DFT results

Calculations on Co3Ni5 in Cmmm, No. 65 with hybrid DFT (HSE06) yield a DOS within ~0.4 eV of EF of 0.359 states/eV per atom, an electron spin polarization in an energy window around EF of -40.03 % and a largest single-site spin moment (m_max) of 2.246 μ_B.

Calculations on Zn substituting for Ni in Ba3CaNi in R-3m (1 in 7) with HSE03 yield a DOS within ~0.4 eV of EF of 0.825 states/eV per atom.

With hybrid DFT (HSE06), we obtain for a neutral P-on-Cu antisite (P_{Cu}) in LaCu4AsP2 in P4/nmm, No. 129 (32-atom supercell) a DOS within ~0.4 eV of EF of 0.156 states/eV per atom.

Calculations on Nb6RuAu in Pm-3, No. 200 with r2SCAN+SOC yield a DOS within ~0.4 eV of EF of 0.764 states/eV per atom.